Computed values

CoTeS (space group P3m1), 2D sheet, layer count 2; rVV10; cleavage energy E_cl 0.72 J/m2
Sc7BCl12 (space group R-3), Mg-on-Sc substitution (next to 6 Cl), 1-in-14 replacement; r2SCAN; lattice parameter along the a axis 13.04 Å; unit cell dimension c 8.945 Å; average distance from the dopant site to its 6 nearest neighbors 2.496 Å; relative change in mean atomic volume 0.152 %
FrRbO4 (space group C2/m); r2SCAN; lattice parameter along the a axis 7.817 Å; lattice constant b 4.320 Å; unit cell dimension c 8.457 Å
LaAuAgGe2 (space group I-4m2); r2SCAN+SOC (remark: doubtful: it includes the strain energy of another functional's geometry); enthalpy of formation -0.60 eV/atom
V6WGe (space group Pm-3), neutral Ge-site vacancy, relative to the pure elements, supercell of 32 atoms; PET-OMat-S (machine-learned potential); formation energy 4.55 eV
Ba4Ti3O10 (space group Fmm2), S-on-O substitution (site 2 of 4), 1-in-20 replacement; r2SCAN+rVV10 (remark: doubtful: it includes the strain energy of another functional's geometry); substitution energy E_sub 2.28 eV
Sr3Cr2O8 (space group R-3m), neutral N in an interstitial position, supercell of 26 atoms; r2SCAN; maximum host-atom displacement 0.255 Å
Fe5PtPdNi3 (space group Amm2), (010) surface, 5.4 Å film; r2SCAN; vacuum work function 4.65 eV
In2AlN3 (space group P-3m1), (10-10) facet, t_film = 10.9 Å; r2SCAN; vacuum work function 5.09 eV
Ag2CuAl2 (space group Imm2), (010) facet, t_film = 3.8 Å; HSE06 (remark: doubtful); DOS near E_F (about ±0.2 eV) 0.308 states/eV per atom
Mg4PtCu (space group I422); HSE06; DOS near E_F (about ±0.4 eV) 0.348 states/eV per atom
Ag7Cu (space group P4/mmm), neutral Cu-site vacancy, supercell of 32 atoms; r2SCAN; DOS near E_F (about ±0.4 eV) 0.270 states/eV per atom
TiSnS2Se2 (space group Imm2), Sb-on-Ti substitution, 1-in-6 replacement; TM; DOS near E_F (about ±0.4 eV) 0.274 states/eV per atom
Ta5WAl2C4 (space group P-3m1), neutral W on the Ta site (site 3 of 3), supercell of 48 atoms; HSE06; DOS near E_F (about ±0.4 eV) 0.270 states/eV per atom
AsS (space group C2/m); OFR2; DOS near E_F (about ±0.4 eV) 0.103 states/eV per atom
ordered Mg2Sc3Hf0.5Zr0.5 (space group I4/mmm); PBEsol; enthalpy of formation -0.03 eV/atom
AuAgIn (space group I4mm), (110) facet, t_film = 10.1 Å; LDA; DOS near E_F (about ±0.2 eV) 0.303 states/eV per atom
ordered In0.2Al0.8Sb (space group I-4m2), neutral Al on the Sb site (site 3 of 3), supercell of 30 atoms; vdW-DF-C09 (remark: doubtful); M_tot per cell 0.274 μB; largest local magnetic moment (spin contribution) 0.074 μB
ZrPt2S2Se4 (space group Cm), Sb substituting for S (next to 1 Pt and 2 Zr), 8.33% Sb; LDA (remark: doubtful); M_tot per cell 0.004 μB; largest local magnetic moment (spin contribution) 0.002 μB
Sc5ZrRu6 (space group Immm), (001) facet, t_film = 13.5 Å; r2SCAN; vacuum work function 4.05 eV
NbTi5O12 (space group C2/m), neutral Ti-site vacancy (site 3 of 3), supercell of 36 atoms; r2SCAN; DOS near E_F (about ±0.4 eV) 0.337 states/eV per atom
Sc4Sb3Se (space group Cmmm), neutral H in an interstitial position, supercell of 32 atoms; HISS; DOS near E_F (about ±0.4 eV) 0.214 states/eV per atom
WIrRh (space group P21/m), (010) surface, 8.7 Å film; HISS; DOS near E_F (about ±0.2 eV) 0.612 states/eV per atom
TiPt4Pd3Si8 (space group Pm), neutral Si on the Pt site (site 4 of 4), relative to the pure elements, supercell of 32 atoms; HSE06 (remark: doubtful: it includes the strain energy of another functional's geometry); formation energy 3.24 eV
IrCo4 (space group I4/mmm), (001) facet, t_film = 8.5 Å; PBEsol; E_surf 2.93 J/m2
Ta3AlC (space group Cmcm), Hf substituting for Ta (15-fold site), 16.7% Hf; SG4; DOS near E_F (about ±0.4 eV) 0.418 states/eV per atom
InAuCuBi (space group P3m1), (11-20) facet, t_film = 6.5 Å; MS-PBEl; vacuum work function 4.33 eV
Sc2BiSbTe6 (space group Pm), sheet, 1 layer; r2SCAN+D3(BJ); enthalpy of formation -0.73 eV/atom
beta1-Ni3Si, Mg-on-Ni substitution, 1-in-24 replacement; PBEsol; substitution energy E_sub 1.02 eV
Y2Ga2Se (space group R-3m); PBEsol; lowest q = 0 optical phonon frequency ν_opt (minus sign if imaginary) 118.3 1/cm
MoCr (space group Fd-3m), (311) facet, t_film = 5.4 Å; mBEEF (remark: doubtful: it includes the strain energy of another functional's geometry); E_surf 3.25 J/m2
Pd2Se3 (space group R-3c), (0001) surface, 10.9 Å film; PBEsol; vacuum work function 5.16 eV